* Pd₃MoHf₄ (#123), (110) face, 4.6 Å thick layer: HSE12s calculated energy band gap 0.00 eV
* BiAsS₃ (#62), (001) face, 13.0 Å thick layer: HSE calculated energy band gap 1.55 eV